TiCoH (Pmma) by DFT-r2SCAN → largest local moment 1.37 Bohr magnetons, saturation magnetization 0.00 T, unsigned degree of spin polarisation at EF 0.0 %, lowest energy among non-FM spin configurations, referenced to FM -118 meV per magnetic atom